Crystal; Symmetry; Case; Theory; Remark; E_vac − E_VBM [eV]
ZnIn2As2Te; #31; (010) face; r²SCAN; -; 5.2
Sn3Sb4; #215; (100) face; r2SCAN+rVV10; -; 4.7
InGaS3; #36; (010) face; r2SCAN+rVV10; -; 7.1
K2TlBi2F10; #14; (100) face; r²SCAN; -; 6.7
dimagnesium silicate; #36; (130) face; r²SCAN; -; 5.6
rock-salt SrTe; Fm-3m; (100) surface; r²SCAN; -; 4.7
Gd2Ni2O5; P4/mmm; (102) surface; r2SCAN+U; -; 5.3
Cs2IF; R-3m; (10-14) surface; r²SCAN; -; 5.0
Cs3MnCl5; #140; (100) face; r2SCAN+U+rVV10; -; 5.9
zinc-blende BP; F-43m; (110) surface; r²SCAN; -; 5.7
rubidium fluoroborate; #62; (001) face; r²SCAN; -; 9.1
Bi2SnSe4; R-3m; (0001) surface; r2SCAN+rVV10; -; 5.8
Zn3TeSe2; #44; (010) face; r2SCAN+rVV10; -; 5.8
Na2SiO3; Cmc21; (100) surface; r²SCAN; -; 4.8
NaTcO(AsO4); #33; (100) face; r²SCAN; -; 5.1
LiB2C5N; #62; (001) face; r²SCAN; -; 4.8
Cs2SbICl5; P4/mmm; (101) surface; r²SCAN; -; 5.3
Mg2ZrSe4; #65; (010) face; r2SCAN+rVV10; -; 6.1
SrMn3O4; #9; (010) face; r2SCAN+U; -; 3.0
chlorocyanogen; #59; (110) face; r²SCAN; -; 8.1
NaPF6; Fm-3m; (100) surface; r²SCAN; -; 9.8
ordered Hg0.5Cd0.5O; #12; (11-1) face; r2SCAN+rVV10; -; 5.5
NaSmS2; #166; (10-14) face; r²SCAN; 4f levels left out; 5.3
Ag(HF)(NO3); P212121; (001) surface; r²SCAN; -; 6.4